| Compound | Case | Method | Remark | Bader charge of that O [e] |
|---|---|---|---|---|
| oxygen interstitial defect in amorphous In-Ga-Zn oxide of metal composition In:Ga:Zn = 1:2:1 | net charge -1, bond distances: O-Zn 2.00 Å, O-In 2.06/2.22 Å | r²SCAN | a learned potential made the glass | -1.09 |